[r2SCAN+SOC] AgSc5Se8 [No. 216]: ΔSO = 0.24 eV, spin splitting of the valence band = 0.00 meV, conduction-band spin splitting Δc = 0.00 meV
[r2SCAN+rVV10] C17H13FN2OS [P-1]: E_hull = 225 meV per atom, cohesive energy Ec = 5.20 eV atom⁻¹, volumetric mass density = 1.54 g/cm^3
[r2SCAN+rVV10] PdNTe [No. 14]: volume per atom = 22.2 A^3/atom
[DFT-r2SCAN] LaCo6Ge4 [No. 187]: C11 = 238 GPa, C12 = 90.3 GPa, C13 = 71.8 GPa, C33 = 163 GPa, C44 = 90.9 GPa
[DFT-r2SCAN] Ag2RhF5 [No. 63]: a-axis electron effective mass = 0.29 m0, effective mass of electrons along the crystallographic b axis = 4.5 m0, effective mass of electrons along the crystallographic c axis = 5.7 m0
[DFT-r2SCAN] PbClF [No. 62]: effective mass of electrons along the crystallographic b axis = 0.52 m0, a-axis electron effective mass = 0.57 m0, effective mass of electrons along the crystallographic c axis = 1.6 m0
[DFT-r2SCAN] Ti2RuAl3 [P63/mmc]: absorption cross section per unit volume of a small sphere in water from 400 to 700 nm = 16 μm²/μm³, absorption cross section per unit volume of a small sphere in water from 700 to 1350 nm = 3.8 μm²/μm³
[DFT-r2SCAN] Zr2V4Zn3C3 [No. 15]: plasma frequency = 1.89 eV, RMS Fermi velocity = 2.02 ×10⁵ m/s, interconnect figure of merit ρλ = 30.0 ×10⁻¹⁶ Ω m², lowest plasma frequency ωp = 1.72 eV, max. plasma freq. = 2.14 eV, ρ × λ (best axis) = 24.1 ×10⁻¹⁶ Ω m²